Computed values

According to HSE06, substitutional N on the O site (next to 3 Mg and 1 Zn) in ordered Mg<sub>0.4</sub>Zn<sub>0.6</sub>O in Imm2 (10% N) (remark: doubtful) has a theoretical largest E<sub>g</sub> near the Fermi energy of 2.032 eV. Experimentally, Mg0.4Zn0.6O (alloy, wurtzite, P63mc) has an optical gap of 4.35 eV (film, 298 K, direct-gap plot, excitonic edge, barrier layer, optical transmittance).

According to GGA-PBEsol, HfNi<sub>2</sub>Si<sub>2</sub> (100) in I4/mmm (5.6 Å film) has a work function of 4.69 eV.

At the r²SCAN level, a 2D slab of BiSb<sub>3</sub>Se<sub>6</sub> shows a unit-cell parameter a of 4.054 Å, a cell length b of 7.100 Å and a distance between the outermost atomic planes of 6.970 Å.

At the LDA level, a neutral Te-site vacancy (next to 3 Sc) in ScGe<sub>2</sub>SbTe<sub>5</sub> in P3m1 (36-atom cell, from the pure elements) (remark: doubtful: it includes the strain energy of another functional's geometry) shows a formation energy E<sub>f</sub> of 3.40 eV.

According to PET-MAD-S 1.6 (machine-learned potential), substitutional As on the Se site (site 1 of 2) in 4H(b)-tantalum diselenide (1 in 24) (remark: doubtful: it includes the strain energy of another functional's geometry) has a substitution energy of 1.03 eV.

At the GGA-PBE level, ordered Ge<sub>0.7</sub>Si<sub>0.3</sub> in R3m shows a unit-cell parameter a of 4.011 Å and a c of 49.12 Å.

According to SevenNet-l3i5 (machine-learned potential), substitutional As on the Te site in wurtzite zinc telluride in P6<sub>3</sub>mc (1 in 18) has a substitution energy of 0.83 eV.

According to GGA-PBEsol, the (001) surface of LaMnSi2 in Cmcm (8.0 Å film) has a net magnetization of 0.56 Bohr magnetons per atom.

At the GGA-PBEsol level, a 2D slab of WReMoS<sub>3</sub>Se<sub>3</sub> (remark: doubtful) shows a DOS within ~0.4 eV of E<sub>F</sub> of 0.362 states/eV per atom.

According to GGA-PBEsol, a neutral Mo vacancy (site 1 of 2) in δ-MoN in P63mc (32-atom cell) has an average outward movement of the atoms coordinating the defect site of -0.002 Å and a maximum host-atom displacement of 0.127 Å.

According to vdW-DF2, a 2D slab of WTeS in C2/m (2 layers) has an electron band mass of 0.36 m₀.

According to GGA-PBE, Al4As3Sb in R3m has a V/N of 25.1 Å^3/atom.

At the GGA-PBE level, Ti<sub>3</sub>Ge<sub>2</sub>Si<sub>4</sub> in C222 shows a mass per unit volume of 4.993 g/cm³, a ⟨d<sub>NN</sub>⟩ of 2.589 Å, a unit-cell parameter a of 4.797 Å, a cell length b of 8.327 Å, a c of 6.681 Å and a mean interatomic distance between titanium and its 10 nearest neighbouring atoms of 2.716 Å.

At the WC level, a neutral N self-interstitial in InGa<sub>3</sub>Al<sub>2</sub>N<sub>6</sub> in P3m1 (36-atom cell) shows a total magnetic moment per cell of 1 Bohr magnetons and a largest atomic spin magnetic moment of 0.575 Bohr magnetons.

According to rSCAN, Cd4 Hg2 S1 Se1 Te4 in #5 has a harmonic mean of the directional hole effective masses of 0.135 m₀.

At the r²SCAN+D3(BJ) level, Th4O4SeS3 in I4mm shows a harmonic mean of the directional hole effective masses of 0.427 m₀.